Simulation summary

HSE06 predicts that tin at the antimony position in a sheet of GeBiSbSe₄ (site fraction 1/4) (remark: doubtful: the k-points may have missed a band edge, or a crossing of bands) has a work function φ of 5.98 eV.
PBE gives a (001)-oriented cubic ReSTe surface (F-43m) (film 5.0 angstroms in thickness) (remark: doubtful: it includes the strain energy of another functional's geometry) a surface energy γ of 0.56 J m-2.